DFT results

When CdGeN2 (P3m1, No. 156) (+3% (0001) biaxial strain) is calculated with DFT-LDA, the theoretical band gap is 0.00 eV.

When hcp Cd (P6_3/mmc, No. 194) (pressurized to 4 GPa) is calculated with DFT (PBEsol) (remark: without LO-TO splitting), the highest zone-center phonon frequency is 128 cm-1.

When GaBNP (P3m1) is calculated with rev-vdW-DF2, the lattice constant a is 2.594 Å, the lattice constant c is 9.145 Å, the density is 3.912 g/cm³, the mean distance to the nearest neighbour is 2.046 Å, the shortest distance from P to its first shell of neighbours is 2.594 Å and the longest distance from P to its first shell of neighbours is 2.765 Å.

We ran AM05 on ordered PdIn1.25Ga0.75 (P-43m, No. 215) (remark: doubtful) and found that its density of states within about 0.4 eV of the Fermi level is 0.346 states/eV per atom.